| Formula | Case | Theory | ⟨d⟩ of the stretching bonds [Å] | Bond-projected interatomic force constant in Cartesian coordinates [eV/Å²] | d_HB(H···O) [Å] |
|---|---|---|---|---|---|
| α-cristobalite SiO2(101) with 4.9 single silanols per nm² | band of the O-H stretch of weakly hydrogen-bonded OH bonded to Si (the higher in wavenumber of 2 such; 3 modes per cell) at the reacting site before the step O-H* + Hf(OiPr)4 → O-Hf(OiPr)3* + iPrOH, 1.6 nm² cell | r2SCAN+rVV10 | 0.964 | 48.9 | 2.55 |